## titanium diboride (TiB2) (space group No. 191), Ga_i migration
r2SCAN results
gallium Bader net charge in the minimum-energy state: -0.18 e
μ(Ga) in the lowest-energy state: 0 μ_B
ground-state relaxation volume: 20.2 Å^3
d_min(Ga-B) in the lowest-energy configuration: 1.94 Å
d_min(Ga-Ti) in the lowest-energy configuration: 2.45 Å

## bare GaAs(110), surface Ga atom (bonded to 3 As, and to C of the adsorbate; 0.2 Å below the adsorbate-free surface's top heavy atom) beside intact adsorbed AlEt3, coverage 0.74 per nm²
r2SCAN on r2SCAN+rVV10 geometries results
remark: partly dissociated, with a bond stretched by over 18%
initial-state Bader charge of Ga (no core hole): 0.83 e
Bader charge on Ga in the core-hole state, including the charge of the hole: 0.79 e

## gallium nitride (GaN), native nitrogen interstitial next to aluminum replacing gallium (N_i–Al_Ga), charge state +3
r2SCAN results
average Bader charge of 3 Ga atoms 3.5 Å from the defect center: 1.56 e
average Bader charge of 2 N atoms 4.9 Å from the defect center: -1.58 e

## clean β-Ga2O3(010) slab, surface Ga atom (bonded to 3 O, and to O of the adsorbate; 0.1 Å below the adsorbate-free surface's top heavy atom; Ga-O 1.76 to 1.87 Å, Ga-adsorbate O 1.94 Å) beside reacted HCOOH (split into CHO2 (on Ga) and H (on O)), adsorbed at a surface density of 0.73 × 10¹⁴ per cm²
r2SCAN on r2SCAN+rVV10 geometries results
remark: the surface is metastable, as it has a lower form; other products may be lower
initial-state Bader charge of Ga (no core hole): 1.90 e
Bader charge on Ga in the core-hole state, including the charge of the hole: 2.30 e

## gallium phosphide (GaP), vacant gallium site next to magnesium replacing gallium (Va_Ga–Mg_Ga), charge state -2
r2SCAN results
average Bader charge of 2 Ga atoms 4.2 Å from the defect center: 0.77 e
Bader charge on a single P atom at 4.2 Å from the defect centre: -1.00 e
Bader charge on a single Ga atom at 4.8 Å from the defect centre: 0.77 e
Bader charge on a single Ga atom at 5.2 Å from the defect centre: 0.78 e

## molybdenum phosphide (MoP) (space group No. 187), Ga_i migration
r2SCAN results
gallium Bader net charge in the minimum-energy state: 0.16 e
μ(Ga) in the lowest-energy state: 0 μ_B
ground-state relaxation volume: 16.7 Å^3
d_min(Ga-P) in the lowest-energy configuration: 2.16 Å
d_min(Ga-Mo) in the lowest-energy configuration: 2.52 Å

## WSi2 (space group I4/mmm), Ga migration by the vacancy mechanism, on Si's site, paired with a vacancy of Si
r2SCAN results
gallium Bader net charge in the minimum-energy state: 0.20 e
μ(Ga) in the lowest-energy state: 0 μ_B
ground-state relaxation volume: 0.3 Å^3
d_min(Ga-Si) in the lowest-energy configuration: 2.55 Å
d_min(Ga-W) in the lowest-energy configuration: 2.60 Å